Computed values

We ran a collision-limit estimate on CCSD(T)//PBE0-D3(BJ) on the gas-phase reaction LaHCl2 → LaCl2 + H (remark: not checked against measurements) and found that its log10 of an upper bound on the high-pressure rate constant in s⁻¹ at 200 °C is -16.0, its log10 of an upper bound on the high-pressure rate constant in s⁻¹ at 300 °C is -10.5 and its log10 of an upper bound on the high-pressure rate constant in s⁻¹ at 400 °C is -6.6.